| formula | space group | system | theory | result |
|---|---|---|---|---|
| Ba$_{3}$HfZr$_{2}$As$_{6}$ | C2/m | in the Ba$_{3}$HfZr$_{2}$P$_{6}$ lattice | SevenNet-0 (machine-learned potential) | B$_{0}$ 66 GPa |
| CoGe$_{2}$ | C2/m | - | DFT-PBEsol | DOS near E$_{F}$ (about ±0.2 eV) 0.470 states/eV per atom |
| Ir2Ta | Pnma | - | DFT-PBEsol | Debye temperature from elastic constants 375.1 K |
| CdSc$_{2}$SnO$_{6}$ | R3 | - | r²SCANh | calculated band gap 4.09 eV |